Simulation summary

crystal & space group & functional & enthalpy of mixing ΔH_mix from the R3m end members MoS2 and WS2 [meV/atom] \\
\hline
WMo2S6 & Cm, no. 8 & SevenNet-l3i5+D3(BJ) (machine-learned potential) & -4.883 \\